First-principles data

HSE06 predicts that CoPdAu2In (P3m1) (remark: not the ground state) has a calculated E_gap of 0.00 eV.
HSE06 gives monoclinic BaCa2Pb3S6 (C2/m) a calculated E_gap of 2.33 eV.